Calculations on trigonal B1 Ga5 N6 (space group P3m1) with GAM yield a mean clamped-ion dielectric constant of 5.449, an orientationally averaged refractive index in the long-wavelength limit of 2.334 and a refractive index difference n_e − n_o of -0.018.
Calculations on trigonal In1 Mo2 O8 Sc1 (space group P-3m1) with LDA yield a mean clamped-ion dielectric constant of 3.849, an orientationally averaged refractive index in the long-wavelength limit of 1.962 and a refractive index difference n_e − n_o of -0.117.
Calculations on tetragonal Ca1 N1 Nb1 O2 (space group I4cm) with PBEsol yield a mean clamped-ion dielectric constant of 6.864 and an orientationally averaged refractive index in the long-wavelength limit of 2.620.
With PBEsol, we obtain for rhombohedral Ba1 La1 N1 O1 (space group R3m) (remark: doubtful) a mean clamped-ion dielectric constant of 6.847 and an orientationally averaged refractive index in the long-wavelength limit of 2.617.
With r²SCAN, we obtain for tetragonal Ag4 Br1 Cl3 (space group I-42m) (-0.75% uniaxial deformation along [001]) a mean clamped-ion dielectric constant of 3.638 and an orientationally averaged refractive index in the long-wavelength limit of 1.907.
Calculations on ZnHfO3 (space group R3c) with LDA yield a mean clamped-ion dielectric constant of 4.782, an orientationally averaged refractive index in the long-wavelength limit of 2.187 and a refractive index difference n_e − n_o of -0.031.
With r2SCAN+D3(BJ)-ATM, we obtain for monoclinic K1 O5 Sb1 Zr1 (space group C2/c) a mean clamped-ion dielectric constant of 3.544 and an orientationally averaged refractive index in the long-wavelength limit of 1.883.
Calculations on hexagonal As1 Ca3 Ga1 O3 (space group P6₃/mmc) with r2SCAN+D4 (remark: doubtful) yield a mean clamped-ion dielectric constant of 5.556 and an orientationally averaged refractive index in the long-wavelength limit of 2.357.